Calculated properties

Within MACE-MPA-0 (machine-learned potential), a neutral missing hafnium atom (VHf) in HfN2Zr (P-6m2) (36-atom cell, from the pure elements) is found to have an E_form of 3.49 eV. A neutral Sn-on-Hf antisite in Hf2CSn MAX phase (P63/mmc) (32-atom cell, from the pure elements) was studied in MACE-MPA-0 (machine-learned potential), where its E_form equals 3.81 eV. Within PBE+D3(BJ), a neutral missing bromine atom (VBr) in α-titanium nitride bromide (Pmmn) (24-atom cell, from the pure elements) is found to have an E_form of 2.46 eV. A neutral selenium-on-sulfur antisite defect (SeS) in Pt3S2Se4 (C2/m) (27-atom cell, from the pure elements) was studied in PET-OMAD-S (machine-learned potential) (remark: doubtful: it includes the strain energy of another functional's geometry), where its E_form equals 0.01 eV. A neutral missing oxygen atom (VO) (next to 2 Ge and 1 Sn) in GeO4Sn (Cmmm) (24-atom cell, from the pure elements) was studied in SevenNet-l3i5+D3(BJ) (machine-learned potential), where its E_form equals 3.69 eV. Within GGA-PBE, a neutral Sb-on-As antisite in Ga3AsSb2 (P3m1) (24-atom cell, from the pure elements) is found to have an E_form of 0.25 eV. Within DFT-LDA, a neutral missing selenium atom (VSe) (site 2 of 2) in Ga3InS2Se2 (P3m1) (32-atom cell, from the pure elements) (remark: doubtful: it includes the strain energy of another functional's geometry) is found to have an E_form of 3.03 eV. Within GGA-PBE, a neutral missing arsenic atom (VAs) (site 1 of 4) in Al5As6Ga (Pmm2) (24-atom cell, from the pure elements) is found to have an E_form of 3.90 eV.